Sc2SeS2 (Pm) / HSE06 (remark: doubtful: it includes the strain energy of another functional's geometry) / enthalpy of mixing ΔH_mix from the P21/m end members Sc2Se3 and Sc2S3 3.435 meV per atom
Sc4SeS5 (Pm) / HSE06 (remark: doubtful: it includes the strain energy of another functional's geometry) / enthalpy of mixing ΔH_mix from the P21/m end members Sc2Se3 and Sc2S3 -1.380 meV per atom